DFT results

crystal  system  functional  remark  molecular adsorption energy (negative if bound) [eV]
amorphous SiO2 with 4.1 OH/nm²  tetraisopropoxohafnium adsorbed, lateral cell area: 1.45 nm²  optB88-vdW//r2SCAN+rVV10  not checked against measurements; one patch of a glass that a learned potential made; the slab has a lower form  -1.90
bare W(110)  methoxo(methyl)bis(methylcyclopentadienyl)hafnium adsorbed on a full inhibitor layer of butanethiol (bound by BuSH → C4H9* + S* + ½ H2; 2.7 per nm²), less one molecule per cell,, 1.48 nm² cell  rev-vdW-DF2//r2SCAN+rVV10  not checked against measurements  -0.96
Ru (0001), bare  tetrakis(dimethylamido)hafnium adsorbed on a full inhibitor layer of butanethiol (bound by BuSH → C4H9S* + ½ H2; 5.7 per nm²), lateral cell area: 1.57 nm²  optB88-vdW//r2SCAN+rVV10  not checked against measurements  -0.75